Simulation summary

Calculations on an O atom (bonded to 1 In and 2 Ga; 2.91 Å from the defect) at interstitial H (charge -1; as a hydroxyl; nearest metals In at 2.5 Å, Ga at 2.6 Å, Ga at 2.6 Å, In at 3.0 Å and Ga at 3.2 Å) in a-InGaO (In:Ga = 1:5) with HSE06 on r2SCAN geometries (remark: such values missed their lab check; a learned potential made the glass; metals trap two of the electrons, and in HSE06 such forms are almost never as stable as charge +1) yield a NQCC C_Q for ¹⁷O of 6.14 MHz.
With HSE06 on r2SCAN geometries, we obtain for an O atom (bonded to 3 In and 1 Zn; to 2 In and 2 Zn without the defect; 1.94 Å from the defect) at an O vacancy (charge +2; the missing O was bonded to 3 In and 1 Zn; nearest metals In at 2.0 Å, Zn at 2.4 Å, In at 2.5 Å, In at 2.6 Å and Zn at 3.2 Å) in a-InZnO (In:Zn = 2:1) (remark: such values missed their lab check; a learned potential made the glass) a NQCC C_Q for ¹⁷O of 3.03 MHz.
Calculations on an O atom (bonded to 3 In and 1 Ga; 3.96 Å from the defect) at an O vacancy holding two H (charge 0; as two H on metals; the missing O was bonded to 2 In and 1 Ga; nearest metals Ga at 1.9 Å, In at 2.0 Å, In at 2.1 Å, In at 3.4 Å and In at 3.8 Å) in amorphous In-Ga oxide (In:Ga = 2:1) with HSE06 on r2SCAN geometries (remark: such values missed their lab check; a learned potential made the glass; the structure isn't a minimum in HSE06; includes a lasting rearrangement of the glass; the sign means little, as η is near 1) yield a NQCC C_Q for ¹⁷O of -2.49 MHz.
Calculations on an O atom (bonded to 3 Ga; 3.04 Å from the defect) at interstitial H (charge -1; as H on metal; nearest metals Ga at 1.5 Å, Ga at 2.7 Å, Ga at 2.8 Å, Ga at 3.2 Å and Zn at 3.4 Å) in a-GaZnO (Ga:Zn = 5:1) with r2SCAN (remark: such values missed their lab check; a learned potential made the glass; usually not the lowest form at this charge) yield a NQCC C_Q for ¹⁷O of 5.62 MHz and a quadrupolar asymmetry of 0.28.